Computed values

## monoclinic NbCs$_3$H$_8$ in Cm, no. 8
r²SCAN results
distance between the nearest niobium and hydrogen atoms: 1.82 Å
distance between the nearest cesium and hydrogen atoms: 2.94 Å

## Ac2Al3Si in Pmm2
r²SCAN results
distance between the nearest aluminum and silicon atoms: 2.50 Å
first-neighbor distance r(Al–Al): 2.55 Å
distance between the nearest actinium and aluminum atoms: 3.43 Å
distance between the nearest actinium and silicon atoms: 3.45 Å

## YNi3AuB in P6/mmm
r²SCAN results
distance between the nearest nickel and boron atoms: 2.00 Å
distance between the nearest nickel and gold atoms: 2.66 Å
distance between the nearest yttrium and nickel atoms: 2.89 Å
distance between the nearest yttrium and gold atoms: 2.95 Å

## CsBi4Te6 in C2/m
r²SCAN+rVV10 results
distance between the nearest bismuth and tellurium atoms: 2.98 Å
distance between the nearest cesium and tellurium atoms: 3.79 Å

## Ce2TeS2 in P-3m1
r²SCAN+rVV10 results
distance between the nearest cerium and sulfur atoms: 2.80 Å
distance between the nearest cerium and tellurium atoms: 3.39 Å

## orthorhombic PtHf$_4$N$_2$ in Cmcm, no. 63
r²SCAN results
distance between the nearest hafnium and nitrogen atoms: 2.24 Å
distance between the nearest hafnium and platinum atoms: 2.67 Å

## Y2PdCu in P4/mmm
r²SCAN results
distance between the nearest yttrium and copper atoms: 3.01 Å
distance between the nearest yttrium and palladium atoms: 3.02 Å

## tetragonal Ga$_2$MnMg in P4/mmm, no. 123
r²SCAN results
distance between the nearest magnesium and gallium atoms: 2.82 Å
distance between the nearest manganese and gallium atoms: 2.82 Å

## monoclinic Zr$_4$GeSb$_7$ in Pm, no. 6
r²SCAN results
distance between the nearest germanium and antimony atoms: 2.79 Å
distance between the nearest zirconium and germanium atoms: 2.87 Å
first-neighbor distance r(Sb–Sb): 2.92 Å
distance between the nearest zirconium and antimony atoms: 2.96 Å

## HfTi3As2P2 in P3m1
r²SCAN results
distance between the nearest titanium and phosphorus atoms: 2.45 Å
distance between the nearest hafnium and phosphorus atoms: 2.55 Å
distance between the nearest titanium and arsenic atoms: 2.64 Å

## TlY2CuTe4 in Cmcm
r²SCAN+rVV10 results
distance between the nearest copper and tellurium atoms: 2.62 Å
distance between the nearest yttrium and tellurium atoms: 3.02 Å
distance between the nearest thallium and tellurium atoms: 3.36 Å

## RbPuSiSe4 in P-1
r²SCAN+rVV10 results
distance between the nearest silicon and selenium atoms: 2.25 Å
distance between the nearest plutonium and selenium atoms: 2.95 Å
distance between the nearest rubidium and selenium atoms: 3.39 Å

## monoclinic Fe$_2$Zr$_2$Ge$_2$C in C2/m, no. 12
r²SCAN results
distance between the nearest iron and carbon atoms: 1.86 Å
distance between the nearest iron and germanium atoms: 2.38 Å
distance between the nearest zirconium and carbon atoms: 2.42 Å

## hexagonal Nb$_3$HfS$_6$ in P6$_3$22, no. 182
r²SCAN results
distance between the nearest niobium and sulfur atoms: 2.49 Å
distance between the nearest hafnium and sulfur atoms: 2.54 Å

## monoclinic Rh$_2$La$_2$Sr in C2/m, no. 12
r²SCAN results
distance between the nearest lanthanum and rhodium atoms: 2.77 Å
distance between the nearest strontium and rhodium atoms: 3.08 Å

## monoclinic Bi$_2$Ba$_6$SbAt$_3$ in C2/m, no. 12
r²SCAN+rVV10 results
distance between the nearest barium and antimony atoms: 3.43 Å
distance between the nearest barium and bismuth atoms: 3.47 Å
distance between the nearest barium and astatine atoms: 3.78 Å

## Bi2MgMnSe4Br2 in C2/m
r²SCAN+rVV10 results
distance between the nearest manganese and selenium atoms: 2.61 Å
distance between the nearest magnesium and selenium atoms: 2.69 Å
distance between the nearest magnesium and bromine atoms: 2.71 Å
distance between the nearest bismuth and selenium atoms: 2.73 Å

## rhombohedral Pd$_2$CsS$_3$ in R-3m, no. 166
r²SCAN+rVV10 results
distance between the nearest palladium and sulfur atoms: 2.34 Å
distance between the nearest cesium and palladium atoms: 3.55 Å

## monoclinic GaFeMn$_2$N in C2/m, no. 12
r²SCAN results
distance between the nearest iron and nitrogen atoms: 1.93 Å
distance between the nearest manganese and nitrogen atoms: 1.97 Å
distance between the nearest manganese and gallium atoms: 2.69 Å

## trigonal PaCe$_2$O$_6$ in P-3m1, no. 164
r²SCAN results
distance between the nearest protactinium and oxygen atoms: 2.17 Å
distance between the nearest cerium and oxygen atoms: 2.36 Å

## orthorhombic ThMnRbS$_3$ in Cmcm, no. 63
r²SCAN+rVV10 results
distance between the nearest manganese and sulfur atoms: 2.38 Å
distance between the nearest thorium and sulfur atoms: 2.79 Å
distance between the nearest rubidium and sulfur atoms: 3.34 Å

## cubic ZnAuNiSc in F-43m, no. 216
r²SCAN results
distance between the nearest nickel and zinc atoms: 2.72 Å
distance between the nearest scandium and gold atoms: 2.72 Å
distance between the nearest scandium and nickel atoms: 2.72 Å

## Sc3SnN in Cmmm
r²SCAN results
distance between the nearest scandium and nitrogen atoms: 2.18 Å
distance between the nearest scandium and tin atoms: 3.10 Å

## trigonal KP$_3$O$_8$ in P-3, no. 147
r²SCAN results
distance between the nearest phosphorus and oxygen atoms: 1.48 Å
distance between the nearest potassium and oxygen atoms: 2.86 Å

## hexagonal AmFrO$_2$ in P6$_3$/mmc, no. 194
r²SCAN results
distance between the nearest americium and oxygen atoms: 2.41 Å
distance between the nearest francium and oxygen atoms: 3.17 Å

## tetragonal ordered Mg$_{2.5}$Zn$_{0.5}$Rh$_2$ in P4/mmm, no. 123
r²SCAN results
distance between the nearest magnesium and rhodium atoms: 2.62 Å
distance between the nearest magnesium and zinc atoms: 2.79 Å

## Sr2YUS6 in P21/c
r²SCAN+rVV10 results
distance between the nearest uranium and sulfur atoms: 2.60 Å
distance between the nearest yttrium and sulfur atoms: 2.70 Å
distance between the nearest strontium and sulfur atoms: 2.97 Å

## orthorhombic Pt$_2$Rh$_3$Y$_8$ in Cmmm, no. 65
r²SCAN results
distance between the nearest yttrium and rhodium atoms: 2.93 Å
distance between the nearest yttrium and platinum atoms: 2.96 Å

## monoclinic Sn$_2$Au$_3$Pd$_4$ in C2/m, no. 12
r²SCAN results
first-neighbor distance r(Au–Au): 2.74 Å
distance between the nearest palladium and tin atoms: 2.77 Å
distance between the nearest palladium and gold atoms: 2.79 Å

## tetragonal Sr$_3$AsBrCl$_2$ in P4/mmm, no. 123
r²SCAN+rVV10 results
distance between the nearest strontium and arsenic atoms: 3.02 Å
distance between the nearest strontium and chlorine atoms: 3.02 Å
distance between the nearest strontium and bromine atoms: 3.07 Å

## La3BiCu2O8 in P4mm
r²SCAN+U results
distance between the nearest copper and oxygen atoms: 1.99 Å
distance between the nearest bismuth and oxygen atoms: 2.32 Å
distance between the nearest lanthanum and oxygen atoms: 2.34 Å

## trigonal Fe$_2$AgKI$_8$ in P-3, no. 147
r²SCAN+U+rVV10 results
distance between the nearest iron and iodine atoms: 2.55 Å
distance between the nearest silver and iodine atoms: 2.99 Å
distance between the nearest potassium and iodine atoms: 4.09 Å